Simulation summary

Calculations on CsVAs2S7 [C2] with PET-OMat-S (machine-learned potential) yield a highest zone-centre vibration of the computed cell of 408.3 cm⁻¹. With PET-MAD-S 1.6 (machine-learned potential), we obtain for K3ScH6 [C2/m] a highest zone-centre vibration of the computed cell of 1448 cm⁻¹. With PET-OMAD-S (machine-learned potential), we obtain for Pb2Ge8SeS3Te6 [Cm] a highest zone-centre vibration of the computed cell of 249.7 cm⁻¹ and an energy of mixing from PbGe4S2Te3 and PbGe4Se2Te3 in the Cm structure of -0.460 meV/atom. With MACE-MPA-0 (machine-learned potential), we obtain for ordered Ba0.5Sr1.5Sb2O7 [Amm2] a highest zone-centre vibration of the computed cell of 735.3 cm⁻¹. Calculations on Pd6TeS5 [R32] with PET-OMAD-S (machine-learned potential) yield a highest zone-centre vibration of the computed cell of 270.4 cm⁻¹. With SevenNet-0+D3(BJ) (machine-learned potential), we obtain for ordered Cd0.5Hg0.5Se0.25Te0.125S0.625 [Cm] a highest zone-centre vibration of the computed cell of 267.6 cm⁻¹ and an energy of mixing from Cd2Hg2SeTe3 and Cd2Hg2SeS3 in the P3m1 structure of 0.857 meV/atom. With r2SCAN+D3(BJ)-ATM, we obtain for CsK2Li3Se3O12 [Imm2] a highest zone-centre vibration of the computed cell of 974.1 cm⁻¹. Calculations on Ca3ScTi2O9 [P-3m1] with SevenNet-0 (machine-learned potential) yield a highest zone-centre vibration of the computed cell of 810.0 cm⁻¹. Calculations on K2SBr3Cl3 [Fmm2] with DFT (PBEsol) yield a highest zone-centre vibration of the computed cell of 338.0 cm⁻¹ and an energy of mixing from K2SCl6 and K2SBr6 in the Fm-3m structure of 5.464 meV/atom. Calculations on ordered Hf1.5Ti0.5VSi2Ge [Pmm2] with PET-OMat-S (machine-learned potential) yield a highest zone-centre vibration of the computed cell of 368.7 cm⁻¹. With SevenNet-l3i5+D3(BJ) (machine-learned potential), we obtain for MgBe3Te4 [P-43m] a highest zone-centre vibration of the computed cell of 442.5 cm⁻¹ and an energy of mixing from BeTe and MgTe in the F-43m structure of 58.05 meV/atom. With PET-OMat-S (machine-learned potential), we obtain for ordered Ge0.5Sn0.5Se0.125S0.125Te0.75 [I4mm] a highest zone-centre vibration of the computed cell of 208.1 cm⁻¹. With MACE-MPA-0 (machine-learned potential), we obtain for ordered RbI0.25Cl1.75 [Amm2] a highest zone-centre vibration of the computed cell of 330.3 cm⁻¹. With PET-OMAD-S+D3(BJ) (machine-learned potential), we obtain for ordered Hf1.75Ti1.25N4 [Pm] a highest zone-centre vibration of the computed cell of 823.9 cm⁻¹. With PET-MAD-S 1.6 (machine-learned potential), we obtain for In4GaAs3N2 [C2/m] a highest zone-centre vibration of the computed cell of 538.0 cm⁻¹. Calculations on Sr5NbV3O15 [P3m1] with PET-OMAD-S (machine-learned potential) yield a highest zone-centre vibration of the computed cell of 855.6 cm⁻¹. With PET-OMat-S (machine-learned potential), we obtain for V3RuTe6 [R-3] (remark: not the ground state) a highest zone-centre vibration of the computed cell of 200.7 cm⁻¹. Calculations on Sc5Bi3O4S8 [Imm2] with SevenNet-l3i5+D3(BJ) (machine-learned potential) yield a highest zone-centre vibration of the computed cell of 603.6 cm⁻¹. Calculations on Ca4MnHgO6 [C2/m] with DFT (PBEsol) yield a highest zone-centre vibration of the computed cell of 446.0 cm⁻¹ and a largest spin moment on one atom of 3.999 μB. With SevenNet-0 (machine-learned potential), we obtain for ordered AlSb0.375P0.625 [C2] a highest zone-centre vibration of the computed cell of 419.2 cm⁻¹ and an energy of mixing from AlP and AlSb in the P42/mnm structure of 68.42 meV/atom. With PET-OMAD-S (machine-learned potential), we obtain for Cd3PbSnSe2Te3 [C2] a highest zone-centre vibration of the computed cell of 145.4 cm⁻¹. With MACE-MPA-0 (machine-learned potential), we obtain for LiSr4Ta2NbO12 [I4/mmm] a highest zone-centre vibration of the computed cell of 839.0 cm⁻¹. With PET-MAD-S 1.6 (machine-learned potential), we obtain for Ti4Sb4TeSe3 [C2] a highest zone-centre vibration of the computed cell of 281.4 cm⁻¹ and an energy of mixing from TiSbTe and TiSbSe in the Immm structure of 10.44 meV/atom. Calculations on Ba2Au5Sb3 [P-4m2] with PET-OMat-S (machine-learned potential) yield a highest zone-centre vibration of the computed cell of 140.0 cm⁻¹. With PET-OMAD-S (machine-learned potential), we obtain for Ta3TiSi4 [Cmc21] a highest zone-centre vibration of the computed cell of 469.7 cm⁻¹ and an energy of mixing from TiSi and TaSi in the Pnma structure of -10.96 meV/atom. With rVV10, we obtain for InAlTe2S [Cm] a highest zone-centre vibration of the computed cell of 404.5 cm⁻¹ and an energy of mixing from InAlS3 and InAlTe3 in the Cmc21 structure of 52.30 meV/atom. With SevenNet-l3i5 (machine-learned potential), we obtain for H8N2ClF [F-43m] a highest zone-centre vibration of the computed cell of 3151 cm⁻¹. With r2SCAN meta-GGA, we obtain for Ti2N2S [Cmc21] a highest zone-centre vibration of the computed cell of 787.5 cm⁻¹. Calculations on ordered Ba0.5Sr0.5ZnO2 [Amm2] with SevenNet-0 (machine-learned potential) yield a highest zone-centre vibration of the computed cell of 596.9 cm⁻¹. Calculations on Ba2Cu3AuP8 [C2] with MACE-MPA-0 (machine-learned potential) yield a highest zone-centre vibration of the computed cell of 357.3 cm⁻¹ and an energy of mixing from BaAu2P4 and BaCu2P4 in the Fddd structure of 2.146 meV/atom. With DFT (PBEsol), we obtain for Ba4ZrTa2RuO12 [R-3m] a highest zone-centre vibration of the computed cell of 839.0 cm⁻¹. With DFT (PBEsol), we obtain for YRhZn2Cd2 [Imm2] a highest zone-centre vibration of the computed cell of 289.5 cm⁻¹.